We ran r2SCAN molecular dynamics on the recoil ejection of Si from the surface of rearranged form of bare β-Si3N4(0001) (kick 25° from the outward normal at a random open azimuth to the Si atom, which has 3 Si-N bonds to the surface and lies 0.66 Å below the highest atom, 1.50 nm² cell at 0 K, one trajectory after a recoil of 19.74 eV, the departing fragment being the kicked atoms with any ligands that hung on them, less any that have broken away) and found that its rise of the leaving fragment at t = 5.54 fs is 0.57 Å, its rise of the leaving fragment at t = 10.6 fs is 1.07 Å, its rise of the leaving fragment at t = 15.83 fs is 1.57 Å, its rise of the leaving fragment at t = 21.36 fs is 2.07 Å, its rise of the leaving fragment at t = 27.48 fs is 2.55 Å and its rise of the leaving fragment at t = 34.59 fs is 3.02 Å. We ran r2SCAN molecular dynamics on the recoil ejection of WH from the surface of initially clean W(110) with 21.2 H atoms added per nm² (outward normal recoil on the WH moiety as a whole, bridging ligands shared with neighbours included, surface coordination 10 W-W/3 W-H/1 H-W, W 1.21 Å down from the highest atom, 0.85 nm² surface cell, 0 K, 10.95 eV, one trajectory, ejecta defined as the kicked atoms with ligands still bound, less any that have separated) and found that its rise of the leaving fragment at t = 200.99 fs is 3.51 Å and its rise of the leaving fragment at t = 295.12 fs is 4.00 Å. When the recoil ejection of Cl from the surface of Si(110), with one H on each top Si atom, then modified (added HCl: 1.6 per nm²) (kick along the outward normal to the Cl atom, which has 1 Cl-Si bond to the surface and is outermost, 1.25 nm² cell at 0 K, one trajectory after a recoil of 4.276 eV, the departing fragment being the kicked atoms with any ligands that hung on them, less any that have broken away) is calculated with r2SCAN molecular dynamics, the rise of the leaving fragment at t = 221.21 fs is 3.50 Å. When the recoil ejection of HfF from the surface of rearranged form of amorphous HfO2 with F, then modified (O replaced by 2 F: 3.3 per nm²) (15.31 eV recoil of HfF as a whole along the outward surface normal, 1 Hf-O and 5 Hf-F bonds to the surface, Hf 2.21 Å below the highest atom, 1.19 nm² cell, 0 K, single trajectory, departing fragment = kicked atoms plus any ligands still attached, minus any atoms that broke away) is calculated with r2SCAN molecular dynamics (remark: may be off, as the trajectory didn't conserve energy well; a learned potential made the glass), the rise of the leaving fragment at t = 14.71 fs is 0.56 Å, the rise of the leaving fragment at t = 27.47 fs is 1.00 Å, the rise of the leaving fragment at t = 46.53 fs is 1.57 Å, the rise of the leaving fragment at t = 65.2 fs is 2.04 Å, the rise of the leaving fragment at t = 88.45 fs is 2.55 Å and the rise of the leaving fragment at t = 114.45 fs is 3.02 Å.